* surface-bound CHCHCC on aluminum-terminated Al3Ta(110): RPBE//rev-vdW-DF2 (remark: the same calculation in rev-vdW-DF2 missed its lab check) reaction energy of formation from gaseous CH4 and gaseous H2 6.59 eV
* Al2Lu in Fd-3m, Al interstitial (Al(i)): PBEsol (remark: not checked against measurements) defect formation energy (effective), E_f^eff, for the on-stoichiometry crystal at 300 °C 3.83 eV
* one Au atom on free-standing monolayer 1H-WSe2 with two Se vacancies, one in each face and as close as they can be, where it lands, in a periodic sheet of 79 atoms: r2SCAN+rVV10 energy of the highest occupied state referenced to the atom-side vacuum level -4.44 eV, absolute LUMO level on the vacuum scale, atom side -4.00 eV
* H_i defect in amorphous In-Ga oxide, cation ratio In:Ga = 1:5, 180-atom sample no. 4: r2SCAN + transition-state theory (remark: a learned potential made the glass; the activation energy is too high, to judge by measurements) activation energy E_a for diffusion of the defect with charge +1 between 100 and 400 °C 1.28 eV, lg(D_0 / cm² s⁻¹), charge state +1, Arrhenius fit over 100–400 °C -1.5
* an isolated pair of neutral He and Rb atoms, lowest electronic state found, relative to the separate atoms: scalar-relativistic Hartree-Fock (remark: not checked against measurements) pair interaction energy at an interatomic distance of 1.3 Å 10.27 eV, pair interaction energy at an interatomic distance of 1.4 Å 7.393 eV, pair interaction energy at an interatomic distance of 1.5 Å 5.290 eV, pair interaction energy at an interatomic distance of 1.6 Å 3.770 eV, pair interaction energy at an interatomic distance of 1.8 Å 1.912 eV, pair interaction energy at an interatomic distance of 2 Å 0.989 eV
* zinc-blende GeSi in F-43m, Nb on Si's site: HSE06 r_min(Nb–Ge), charge state q = +1 2.49 Å, off-center displacement of Nb (charge state +1) 0.91 Å, r_min(Nb–Ge), charge state q = 0 2.49 Å, off-center displacement of Nb (charge state 0) 0.64 Å, r_min(Nb–Ge), charge state q = -1 2.49 Å, off-center displacement of Nb (charge state -1) 0.12 Å
* Ga interstitial in hydrogenated amorphous silicon carbonitride (a-SiCN:H, 39 at.% H), charge 0, mean over cells' lowest sites: r2SCAN+rVV10 on r2SCAN geometries (remark: not checked against measurements; the glass is a bond-switching model; the glass settled further in some cells) solution energy relative to bulk Ga 1.47 eV, solution energy relative to a free Ga atom -1.56 eV
* α-Al2O3 in R-3c, F-vacancy pair (F(O)–V(Al)), in its lowest form at each charge: HSE06 (remark: not checked against measurements) Ω_rel for q = -1 with E_F at the valence-band maximum 3.9 Å^3, defect relaxation volume in charge state -1 at E_F = E_CBM -4.3 Å^3
* F_i in a-In-Ga-Zn-O (In:Ga:Zn = 1:4:1), at a site where it rests at charge -1 as a fluoride ion, with F bonded to Zn at 2.06 Å, Zn at 2.14 Å, In at 2.20 Å, Fermi level at the conduction band minimum, against ½F2: HSE06 (remark: a learned potential made the glass; not checked against measurements; one site in one model) E_form, charge state -1 -3.28 eV
* layered hexagonal phase of GaN with an yttrium cation fraction of 33.3%, constrained to stay flat, clamped to the wurtzite phase's (0001) plane at -1% biaxial strain, one quasi-random Ga32Y16N48 cell: PBEsol (remark: not checked against measurements) a-axis length 3.363 Å, c lattice parameter 5.313 Å
* bare Ru(0001) surface, reaction RuCp2 → C10H9Ru* + H* (by C-H scission; RuCp2 = bis(cyclopentadienyl)ruthenium) at a full inhibitor layer of trimethoxy(propyl)silane (bound by Si(nPr)(OMe)3 → SiC6H15O3* + ½ H2; 1.9 per nm²), 1.57 nm² cell, gas at 10 Pa: transition-state theory on rev-vdW-DF2//r2SCAN+rVV10 (remark: not checked against measurements; the inhibitors move aside, over an unknown barrier; with estimated vibrations) k_B T² d ln k/dT for the reaction from the adsorbed state at 250 °C 0.97 eV, log10 of the forward rate constant from the adsorbed state (s⁻¹) at 250 °C 2.7, log10(k_rev/s⁻¹) at 250 °C 7.3, log10 of the reactive sticking coefficient at 250 °C -8.7
* monoclinic HfO2 in P21/c, O-site S (S(O)), charge -1, spin 1/2, on the O site with 3 Hf at a mean 2.08 Å, about C1 symmetry, nucleus: O with 3 Hf at 2.02 to 2.15 Å, 2.15 Å from the atom with the most spin: r2SCAN on HSE06 geometries (remark: in a test radical the isotropic part was over 25% off the all-electron value) ¹⁷O hyperfine coupling (A_xx + A_yy + A_zz)/3 -5.87 MHz, anisotropic part b of the ¹⁷O hyperfine interaction (A∥ = a_iso + 2b) -2.11 MHz
* gas-phase dissociative electron attachment e⁻ + NiF(dmamp) → Ni(dmamp) + F⁻, dmamp: 1-dimethylamino-2-methyl-2-propoxo: ωB97M-V//ωB97X-D3(BJ) (remark: not checked against measurements) minimum energy thermochemically required for the reaction at 0 K 1.95 eV
* single Na atom on freestanding pristine monolayer 1H-NbS2: RPBE on rev-vdW-DF2 geometries (remark: the same calculation in r2SCAN+rVV10 missed its lab check) binding energy at the global-minimum site with respect to the free atom, positive if bound 2.86 eV, E_TS (through-sheet penetration, free atom = 0) 2.70 eV
* reaction Ti(N(CH3)2)2Cl2* + Al* → Ti(N(CH3)2)2Cl* + AlCl* on Al-terminated γ-TiAl(110): harmonic transition-state theory on r2SCAN+rVV10//rev-vdW-DF2 (remark: the same calculation in rev-vdW-DF2 missed its lab check on barriers; the slab's lower magnetic state isn't used) log10 of the site-normalized forward rate constant in s⁻¹ at unit coverages, 200 °C 8.1, log10 of the site-normalized forward rate constant in s⁻¹ at unit coverages, 300 °C 8.9, log10 of the site-normalized forward rate constant in s⁻¹ at unit coverages, 400 °C 9.5, log₁₀(k_−1/s⁻¹), reverse step, per site with θ = 1 for each reacting adsorbate, T = 300 °C 0.6
* the reaction PH3* → PH2* + H* on Al/Ir-terminated IrAl(110): rev-vdW-DF2 (remark: this method missed its lab check) E_a from the adsorbed reactant 0.34 eV, energy of the activated complex relative to the reactant in the gas phase -1.45 eV